An O atom (neighbours Ga at 1.81 Å (which has 3 O), Ga at 2.07 Å (5 O), In at 2.29 Å (6 O); 2.25 Å from the defect) at an O vacancy (charge +1; the missing O was bonded to 3 Ga; nearest metals Ga at 1.2 Å, Ga at 1.8 Å, Ga at 3.3 Å, Ga at 3.6 Å and Ga at 3.6 Å) in a-In-Ga-O (cation ratio In:Ga = 1:5) was studied in HSE06 on r2SCAN geometries (remark: not checked against measurements; a learned potential made the glass; this form is never the stable one in HSE06), where its ¹⁷O Fermi contact term equals -35.3 MHz, its ¹⁷O hyperfine principal value (smallest in magnitude) equals -25.8 MHz, its ¹⁷O HFC tensor principal value of intermediate magnitude equals -26.0 MHz and its largest-magnitude principal component of the oxygen-17 hyperfine interaction equals -54.0 MHz.

Within DFT (r2SCAN), an O atom (neighbours Zn at 1.89 Å (which has 4 O), Zn at 1.90 Å (4 O), In at 2.04 Å (4 O); 3.15 Å from the defect) at an O vacancy (charge +1; the missing O was bonded to 1 In and 3 Zn; nearest metals In at 1.8 Å, Zn at 1.9 Å, Zn at 2.2 Å, Zn at 2.6 Å and Zn at 3.3 Å) in amorphous In-Zn oxide (In:Zn = 1:1) (remark: not checked against measurements; a learned potential made the glass; it may ionize in a larger cell; this form is never the stable one in HSE06) is found to have a ¹⁷O Fermi contact term of -30.1 MHz, a ¹⁷O hyperfine principal value (smallest in magnitude) of -20.9 MHz, a ¹⁷O HFC tensor principal value of intermediate magnitude of -21.1 MHz and a largest-magnitude principal component of the oxygen-17 hyperfine interaction of -48.4 MHz.

Within LAK on r2SCAN geometries, an O atom (neighbours Zn at 1.94 Å (which has 3 O), Zn at 1.98 Å (4 O), Zn at 2.01 Å (4 O), Zn at 2.04 Å (4 O); 2.43 Å from the defect) at an O vacancy holding two H (charge +1; as two H on metals; the missing O was bonded to 2 Ga and 1 Zn; nearest metals Ga at 1.7 Å, Zn at 1.8 Å, Ga at 2.9 Å, Zn at 3.5 Å and Zn at 3.5 Å) in a-Ga-Zn-O (cation ratio Ga:Zn = 1:5) (remark: a learned potential made the glass; this form is never the stable one in HSE06) is found to have a ¹⁷O Fermi contact term of -45.1 MHz, a ¹⁷O hyperfine principal value (smallest in magnitude) of -24.3 MHz, a ¹⁷O HFC tensor principal value of intermediate magnitude of -24.4 MHz and a largest-magnitude principal component of the oxygen-17 hyperfine interaction of -86.6 MHz.

Within LAK on r2SCAN geometries, an O atom (neighbours Ga at 1.83 Å (which has 4 O), Zn at 1.96 Å (4 O), In at 2.11 Å (3 O); 1.76 Å from the defect) at an O vacancy (charge +1; the missing O was bonded to 1 In, 1 Ga and 2 Zn; nearest metals Zn at 2.1 Å, Ga at 2.2 Å, In at 2.4 Å, Zn at 2.9 Å and Zn at 2.9 Å) in amorphous InGaZnO4 of low density (4.75 g/cm³) (remark: not checked against measurements; a learned potential made the glass; this form is never the stable one in HSE06) is found to have a ¹⁷O Fermi contact term of -70.5 MHz, a ¹⁷O hyperfine principal value (smallest in magnitude) of -59.8 MHz, a ¹⁷O HFC tensor principal value of intermediate magnitude of -60.5 MHz and a largest-magnitude principal component of the oxygen-17 hyperfine interaction of -91.1 MHz.